Relaxed structures from a DFT study of these cases:
- interstitial Ar in TiSi2 (Cmcm)
- a neutral Si vacancy in TiSi2 (Cmcm); the lowest of the inequivalent Si sites
- Ar trapped at a vacancy of Si in TiSi2 (Cmcm); the lowest of the inequivalent Si sites
- a neutral Ti vacancy in TiSi2 (Cmcm)
- Ar trapped at a vacancy of Ti in TiSi2 (Cmcm)
- Ar migration by the interstitial mechanism in TiSi2 (Cmcm); on the way Ar takes a site of Si and pushes that atom out

They can include metastable forms, forms that only their symmetry keeps from distorting, and reference structures, such as a clean host or a free molecule. Many lattices were held, and may come from another functional. Learned potentials proposed many of the starting structures, and made any amorphous part.

A supercell (1 Ar, 80 Si and 39 Ti atoms), relaxed in r2SCAN:
120
Lattice="-8.8213 6.7651 -7.1319 -8.8213 6.7651 7.1319 8.8213 6.7651 -7.1319" pbc="T T T"
Si -1.765 12.747 -11.593
Si -5.293 10.139 -9.806
Si -1.761 10.136 -9.806
Si 1.729 10.075 -9.806
Ti -3.526 12.128 -9.806
Ti -0.019 12.129 -9.806
Si -5.292 14.305 -9.806
Si -1.768 14.317 -9.806
Ti 1.762 8.13 -8.008
Ti 5.296 8.13 -8.008
Ti -5.292 8.159 -8.018
Ti -1.763 8.159 -8.029
Si -0.006 10.149 -8.017
Si 3.529 10.104 -7.987
Si -7.055 10.151 -8.021
Si -3.53 10.151 -8.021
Si -5.293 12.734 -8.023
Si -1.765 12.746 -8.019
Ti -7.055 14.922 -8.031
Ti -3.53 14.922 -8.031
Si -5.292 16.909 -8.017
Ti -8.84 18.913 -6.261
Si -7.08 7.563 -6.249
Si -3.505 7.563 -6.249
Si 0.005 7.555 -6.244
Si 3.529 7.561 -6.233
Si 7.053 7.555 -6.245
Si -8.823 10.146 -6.244
Si -5.292 10.14 -6.229
Si -1.762 10.146 -6.244
Si 1.761 10.141 -6.234
Ti -7.057 12.135 -6.243
Ti -3.528 12.135 -6.243
Ti -0.017 12.147 -6.219
Si -8.817 14.32 -6.235
Si -5.292 14.326 -6.247
Si -1.768 14.32 -6.235
Si -7.061 16.906 -6.245
Si -7.093 6.008 -4.483
Si -3.493 6.008 -4.483
Si 0.002 5.981 -4.461
Si 3.529 5.968 -4.457
Ti -8.857 8.188 -4.463
Ti -5.292 8.191 -4.484
Ti -1.728 8.188 -4.463
Si 3.529 10.144 -4.462
Si -10.591 10.154 -4.458
Si -7.065 10.158 -4.453
Si -3.52 10.158 -4.453
Si 0.006 10.154 -4.458
Si -5.293 12.733 -4.465
Ti -10.584 14.924 -4.451
Ti -7.06 14.895 -4.472
Ti -3.525 14.895 -4.472
Si -8.827 16.914 -4.463
Si -5.293 16.867 -4.494
Ti 1.766 8.157 -4.448
Ti 5.292 8.157 -4.448
Si -8.819 12.739 -4.45
Si -1.766 12.739 -4.45
Si -3.493 3.311 -2.674
Si -0.002 3.371 -2.674
Ar -5.293 5.438 -2.678
Ti -1.744 5.364 -2.674
Ti 1.762 5.363 -2.674
Si -7.113 7.588 -2.674
Si -3.472 7.588 -2.674
Si 0.005 7.552 -2.674
Si -12.353 10.146 -2.674
Si 1.768 10.146 -2.674
Si -8.832 10.158 -2.674
Si -5.293 10.151 -2.674
Si -1.753 10.158 -2.674
Ti -14.114 12.134 -2.674
Ti -10.589 12.142 -2.674
Ti -7.057 12.139 -2.674
Ti -3.528 12.139 -2.674
Ti 0.005 12.142 -2.674
Si -12.352 14.32 -2.674
Si -8.815 14.334 -2.674
Si -5.293 14.298 -2.674
Si -1.769 14.334 -2.674
Ti -0.001 1.394 -0.897
Si -1.758 3.384 -0.886
Si -7.09 6.007 -0.866
Si -3.495 6.007 -0.866
Si 0.001 5.981 -0.887
Ti -8.857 8.188 -0.884
Ti -5.292 8.191 -0.864
Ti -1.728 8.188 -0.884
Si -10.591 10.154 -0.889
Si -7.064 10.158 -0.895
Si -3.521 10.158 -0.895
Si 0.006 10.153 -0.89
Si -15.881 12.749 -0.893
Si -12.347 12.749 -0.893
Si -8.819 12.739 -0.898
Si -5.292 12.733 -0.882
Si -1.766 12.739 -0.898
Si -3.524 3.376 0.898
Ti -5.293 5.368 0.909
Ti -1.746 5.382 0.912
Si -7.079 7.562 0.9
Si -3.506 7.562 0.9
Si -12.345 10.141 0.887
Si -8.823 10.146 0.896
Si -5.292 10.14 0.881
Si -1.762 10.146 0.896
Ti -14.114 12.133 0.876
Ti -10.567 12.148 0.871
Ti -7.057 12.135 0.896
Ti -3.528 12.135 0.896
Si -7.059 5.984 2.678
Si -3.526 5.984 2.678
Ti -8.822 8.159 2.681
Ti -5.292 8.159 2.67
Si -10.579 10.149 2.669
Si -7.055 10.151 2.673
Si -3.53 10.15 2.673
Si -7.054 7.555 4.458
